{"compound": "W4STe7", "space_group": "Pm, No. 6", "method": "evGW0@r2SCAN", "calculated widest gap near the Fermi level [eV]": 1.026, "calculated gap between filled and empty levels [eV]": 1.026}